Calculated properties

crystal	case	method	remark	result
amorphous WO₃ slab with a surface OH density of 4.1 per nm², modeling the native oxide on tungsten	reaction SiMe3(NMe2) → SiMe3* + NMe2* (SiMe3(NMe2) = (dimethylamino)trimethylsilane), 1.46 nm² periodic slab model	HSE06-D3(BJ)//r²SCAN+rVV10	not checked against measurements; one patch of a glass that a learned potential made	ΔE, separated reactants → adsorbed products, annealed surface -1.10 eV
step in which adsorbed AlH(CH₃)₂ and adsorbed CuCl react to give adsorbed AlH(CH₃)₂Cl and adsorbed Cu on Al-terminated θ-CuAl₂(001)	-	rev-vdW-DF2	this method puts whole depositions too far uphill; an adsorbate has partly split; the surface itself rearranges	reaction energy relative to isolated adsorbed species, without coadsorbate interactions -0.09 eV
loss of one H atom from adsorbed CH₃N(CH)CH₂CN(CH₃)CH₃ to the Ni(111) surface, leaving CH₃N(C)CH₂CN(CH₃)CH₃* and H*	-	RPBE//rev-vdW-DF2	not checked against measurements	reaction energy relative to isolated adsorbed species, without coadsorbate interactions -0.57 eV
Mo(110) with 0.9×10¹⁴ Cl/cm² on its terrace	etch step *MoCl2 + *Cl → MoCl3(g) (the Mo is an adatom, and takes Cl from the terrace), in-plane supercell area: 1.12 nm2	r²SCAN+rVV10	not checked against measurements; other bonds change too	surface reaction energy before product desorption 0.65 eV
dissociation step *Ti(NH₂)Br₄ → *TiBr₄ + *NH₂ on the (100) facet of TiN terminated by both N and Ti	-	rev-vdW-DF2	this method puts whole depositions too far uphill	reaction energy relative to isolated adsorbed species, without coadsorbate interactions -0.03 eV
dissociation of adsorbed C₂H₄ into adsorbed CH₂CH and adsorbed H on the Si-terminated (021) surface of C49-TiSi₂ (indexed with a < c < b)	-	r²SCAN+rVV10//rev-vdW-DF2	not checked against measurements	reaction energy relative to isolated adsorbed species, without coadsorbate interactions -0.03 eV
amorphous TiO₂ with 4.1×10¹⁴ OH/cm²	reaction O-H* + HfCp2Cl2 → O-Hf(C5H5)2Cl* + HCl (HfCp2Cl2 = dichlorobis(cyclopentadienyl)hafnium), 1.46 nm² periodic slab model	rev-vdW-DF2//r²SCAN+rVV10	not checked against measurements; one patch of a glass that a learned potential made	adsorbed-product state energy with respect to the isolated reactants -0.87 eV; ΔE, separated reactants → separated products -0.32 eV; ΔEr for non-interacting reactants going to non-interacting products, with the surface annealed -0.52 eV; by-product desorption energy 0.56 eV
AlH(CH₃)₂Cl(ads) + TiCl₃(ads) → Ti(CH₃)Cl₃(ads) + AlH(CH₃)Cl(ads) on Al-terminated γ-TiAl(110)	-	optB88-vdW//rev-vdW-DF2	this method puts whole depositions too far uphill; a bond is so stretched that an adsorbate may be little more than its pieces	reaction energy relative to isolated adsorbed species, without coadsorbate interactions -0.48 eV
reaction Si(CH3)2(OCH(CH2N(CH3)2)(CH3))* → Si(CH3)(OCH(CH2N(CH3)2)(CH3))* + CH3* on Cu(111)	-	optB88-vdW//rev-vdW-DF2	not checked against measurements	reaction energy relative to isolated adsorbed species, without coadsorbate interactions 0.85 eV
dissociation step *C₂H₅ → *CH₃ + *CH₂ on the (100) facet of CoSi terminated by both Co and Si	-	r²SCAN+rVV10//rev-vdW-DF2	not checked against measurements; the slab's lower magnetic state isn't used	reaction energy relative to isolated adsorbed species, without coadsorbate interactions 0.21 eV
bare NiSi(010) surface, indexed in Pnma with b as the shortest axis	reaction BuSH → C4H9S* + H* (by C-H scission; BuSH = butanethiol), 1.13 nm² periodic slab model	rev-vdW-DF2//r²SCAN+rVV10	not checked against measurements; the slab has a lower form	adsorbed-product state energy with respect to the isolated reactants -0.22 eV
SiH₃Cl* dissociation to SiH₃* + Cl* on Si-terminated PtSi(011) (cell axes ordered b < a < c)	-	rev-vdW-DF2	not checked against measurements	reaction energy relative to isolated adsorbed species, without coadsorbate interactions -1.37 eV
the reaction BN* → B* + N* on Ru(10-15)	-	RPBE//rev-vdW-DF2	not checked against measurements	reaction energy relative to isolated adsorbed species, without coadsorbate interactions 0.11 eV
loss of one O atom from adsorbed CO₂ to the Rh(111) surface, leaving CO* and O*	-	r²SCAN+rVV10//rev-vdW-DF2	not checked against measurements; the slab's lower magnetic state isn't used	reaction energy relative to isolated adsorbed species, without coadsorbate interactions -1.12 eV
NH₂/NH-terminated amorphous Si₃N₄ (4.3 NH₂/nm², 4.3 NH/nm²)	reaction NH2* + aniline → NHPh* + NH3, 1.16 nm² periodic slab model	r²SCAN+rVV10	not checked against measurements; its edge-sharing tetrahedra may be unusually reactive; one patch of a glass that a learned potential made; the slab has a lower form	adsorbed-product state energy with respect to the isolated reactants -0.78 eV; ΔE, separated reactants → separated products -0.27 eV; by-product desorption energy 0.51 eV
methylated a-SiO₂ (SiOCH model) with 2.8 Si-CH₃ and 1.4 OH per nm²	reaction BuCHCH2 → C6H12(CH3)* (in which the surface's Si-C bond parts, with what it took from the surface in brackets; BuCHCH2 = 1-hexene), 1.45 nm² periodic slab model	rev-vdW-DF2//r²SCAN+rVV10	not checked against measurements; one patch of a glass that a learned potential made; the slab may have a lower form	adsorbed-product state energy with respect to the isolated reactants -1.07 eV
decomposition of the BO adsorbate to B and O adatoms on mixed Al/Co-terminated CoAl(110)	-	optB88-vdW//rev-vdW-DF2	not checked against measurements	reaction energy relative to isolated adsorbed species, without coadsorbate interactions 0.62 eV
CH₃NCH* → CH₃N* + CH* on Si-terminated Mo₃Si(110)	-	rev-vdW-DF2	not checked against measurements	reaction energy relative to isolated adsorbed species, without coadsorbate interactions -0.22 eV
reaction B2* → 2 B* on Si-terminated NbSi₂(101̄2)	-	rev-vdW-DF2	not checked against measurements	reaction energy relative to isolated adsorbed species, without coadsorbate interactions -0.73 eV
Al(C₂H₅)I₂* → AlI₂* + C₂H₅* on Al-terminated Al₃Ti(110)	-	rev-vdW-DF2	this method puts whole depositions too far uphill	reaction energy relative to isolated adsorbed species, without coadsorbate interactions 0.21 eV
amorphous Al₂O₃ with 7.2×10¹⁴ OH/cm²	reaction [C2H5O]* + MoCl5 → Cl* + [C2H5O]MoCl4 at a full inhibitor layer of ethanol (bound by EtOH + OH* → C2H5O* + H2O; 5.4 per nm²), 1.11 nm² periodic slab model	optB88-vdW//r²SCAN+rVV10	not checked against measurements; in the adsorbed product the ligand only bridges to the surface; one patch of a glass that a learned potential made; the slab has a lower form	adsorbed-product state energy with respect to the isolated reactants -1.90 eV
decomposition of surface-bound SiH₃SiH₂SiH₂ to surface-bound SiH₃SiH₂ and SiH₂ on silicon-terminated tetragonal WSi₂(112)	-	r²SCAN+rVV10//rev-vdW-DF2	not checked against measurements	reaction energy relative to isolated adsorbed species, without coadsorbate interactions -0.69 eV
H-covered Si₀.₅Ge₀.₅(100)-(2×1) in which both atoms of every dimer carry one H each	reaction Ge-H* + Ru(tmm)(CO)3 → Ge-Ru(CO)3(tmm·H)* (Ru(tmm)(CO)3 = tricarbonyl(trimethylenemethane)ruthenium), 1.22 nm² periodic slab model	HSE06-D3(BJ)//r²SCAN+rVV10	not checked against measurements; one random arrangement of the alloy	adsorbed-product state energy with respect to the isolated reactants -1.32 eV
Si(100)-(2×1):H with one H on each dimer atom	etch step F2(g) → F (on a further Si) + F (on the site's own Si and its neighbour Si), with the surface's Si-Si parted (the first reaction of F2 near the Si-H end group's bond of (*Si)2(*SiH)SiH), in-plane supercell area: 1.18 nm2	RPBE//r²SCAN+rVV10	not checked against measurements	energy of the product relative to the separated reactants -5.02 eV
W(CH₃)Br* fragmentation step giving WBr* + CH₃* on an W(110) slab	-	r²SCAN+rVV10//rev-vdW-DF2	this method puts whole depositions too far uphill	reaction energy relative to isolated adsorbed species, without coadsorbate interactions 0.07 eV
clean β-Ga₂O₃(010) surface	etch step HF(g) → F (on 1 Ga) + H (on 1 O) (HF splitting its H-F bond, starting over Ga and O), lateral cell size: 1.37 nm²	HSE06-D3(BJ)//r²SCAN+rVV10	not checked against measurements; the surface is metastable, as it has a lower form	energy change on forming the product from the separated reactants -2.03 eV; energy of the same dissociation (from the separated reactants to its lowest product found, which may be bonded otherwise than in the equation) -2.33 eV
the reaction Al(CH3)3Br* + TaBr4* → Al(CH3)2Br* + Ta(CH3)Br4* on Al-terminated Al3Ta(110)	-	RPBE//rev-vdW-DF2	this method puts whole depositions too far uphill	reaction energy relative to isolated adsorbed species, without coadsorbate interactions 0.56 eV
As₂Se₃ in non-crystalline form	reaction As-As + H2O → As-OH + H-As of one molecule with one As-As bond, at one 2.57 Å bond picked as typical, with the attacked As bonded to 2 Se and 1 As, and the leaving As to 2 Se and 1 As at angles of 96° and 97° to the bond	PBE0-D3(BJ) on r²SCAN+rVV10 geometries	the same calculation in r2SCAN+rVV10 missed its lab check on reaction energies; a learned potential made the glass	energy of the product minus that of the free molecule plus the empty glass 0.81 eV
Re(0001) with 5.7×10¹⁴ Cl/cm² on its terrace	etch step *ReCl3 + *Cl → ReCl4(g) (the Re is an adatom, and takes Cl from the terrace), in-plane supercell area: 1.05 nm2	rev-vdW-DF2//r²SCAN+rVV10	not checked against measurements; the open-shell product is less sure	E_rxn to the isolated products 4.42 eV; E_des of the gaseous product 4.40 eV; negative of the adsorption energy of the gaseous product in its most stable adsorbed form found 4.74 eV
dissociation of adsorbed Al(CH₃CH(CH₂)CH₃)(Cp) into adsorbed Al(CH₃CH(CH₂)CH₃) and adsorbed Cp on the Al/Ni-terminated NiAl(110) surface	-	rev-vdW-DF2	this method puts whole depositions too far uphill	reaction energy relative to isolated adsorbed species, without coadsorbate interactions -0.13 eV
amorphous HfO₂ with no terminating surface groups	reaction MoCl5 → MoCl4* + Cl*, 1.19 nm² periodic slab model	rev-vdW-DF2//r²SCAN+rVV10	not checked against measurements; one patch of a glass that a learned potential made	ΔE, separated reactants → adsorbed products, annealed surface -3.30 eV
elementary step Al(CH₃)₂F* → Al(CH₃)₂* + F* at the Al/Ir-terminated (110) surface of IrAl	-	optB88-vdW//rev-vdW-DF2	this method puts whole depositions too far uphill	reaction energy relative to isolated adsorbed species, without coadsorbate interactions 1.01 eV